DFT results

r²SCAN molecular dynamics run on rearranged form of bare β-Ga2O3(010), then modified (O replaced by 2 F: 0.7 per nm²), recoil ejection of GaF from the surface, outward-normal kick to the whole GaF group incl. shared ligands, 3 Ga-O and 1 F-Ga bonds to the surface, Ga 0.53 Å below the highest atom, 1.37 nm² cell, 0 K, one trajectory, 16.23 eV recoil finished: Δz of GaF at 87.95 fs = 3.51 Å, Δz of GaF at 106.66 fs = 4.03 Å, Δz of GaF at 123.94 fs = 4.51 Å
LAK on r²SCAN geometries run on amorphous oxide of Ga and Zn in the atomic ratio 1:2, Zn atom (bonded to 5 O; 3.38 Å from the defect) at an O vacancy (charge 0; the missing O was bonded to 1 Ga and 2 Zn; nearest metals Ga at 1.5 Å, Zn at 1.5 Å, Zn at 2.1 Å, Ga at 3.2 Å and Zn at 3.4 Å) (remark: such values missed their lab check; a learned potential made the glass) finished: ⁶⁷Zn NMR quadrupolar coupling parameter C_Q = -23.8 MHz
HSE06 run on Si interstitial near the SiO2/Si3N4 interface, 2.3 Å from interface 1 on the a-Si3N4 side, q = +2: 2 N neighbours, q = -2: 1 N + 3 Si neighbours (remark: one site in one model; includes a wider rearrangement of the stack; the defect moves or rebonds away from this site; not converged with the cell's size; this method missed its lab check; includes rebonding) finished: Franck–Condon (vertical) transition level from charge -1 to -2, above Ev of a-Si3N4 = 4.54 eV, reorganisation energy released in charge state -2 after vertical charge transition from -1 = 1.50 eV, Franck–Condon (vertical) transition level from charge -2 to -1, above Ev of a-Si3N4 = 0.65 eV, reorganisation energy released in charge state -1 after vertical charge transition from -2 = 2.39 eV, configuration-coordinate difference ΔQ between the -1 and -2 charge states = 12.9 amu^½ Å
r²SCAN-D4//ωB97X-D3(BJ) run on gas-phase ligand-exchange reaction ZrF4 + SiH(CH3)3 → ZrHF3 + SiF(CH3)3 (remark: not checked against measurements) finished: Δ‡H at 298 K (singlet PES, referenced to separated reactants) = 75.2 kJ/mol